CaZn₃PS₂Cl [Immm] was studied in SevenNet-0 (machine-learned potential) (remark: doubtful: the cell and its end members may not have kept one structure), where its energy of mixing ΔE_mix (reference states: Ca₄PS₂Cl and Zn₄PS₂Cl, both in space group I4/mmm) equals 21.25 meV atom⁻¹.